DFT results

Formula; Symmetry; Case; Theory; Remark; Result
SiC; No. 216; N replacing Si at a full screw dislocation, Burgers vector 1/2⟨110⟩, line along ⟨110⟩, core structure: glide set, reconstructed with a double period, one defect per 12.3 Å of line; r2SCAN; not checked against measurements; "(+2/+1) transition level above the bulk valence band maximum for the defect at the dislocation core 0.49 eV; (+1/0) transition level above the bulk valence band maximum for the defect at the dislocation core 1.21 eV; (0/-1) transition level above the bulk valence band maximum for the defect at the dislocation core 1.42 eV; (+1/0) transition level above the bulk valence band maximum for the defect in bulk material 1.35 eV"
GaAs; F-43m; Se on As's site at the As core of the 30° Shockley partial, Burgers vector 1/6⟨112⟩, line along ⟨110⟩, glide plane (111), core structure: glide set, with its core atoms paired along the line, one defect per 16.0 Å of line; HSE06 on r²SCAN geometries; "not checked against measurements; includes the potential of a charged line, which depends on the cell"; (+1/-1) transition level above the bulk valence band maximum for the defect at the dislocation core 0.37 eV